Calculated properties

When ScTiP₂ [P4/mmm, tetragonal] is calculated with r2SCAN, the basal-plane ρe-ph at 300 K is 42.15 μΩ·cm, the e-ph resistivity at 300 K (I ∥ c) is 24.33 μΩ·cm, the electron-phonon coupling strength λ is 0.568 and the electron mean free path at 300 K is 4.361 nm.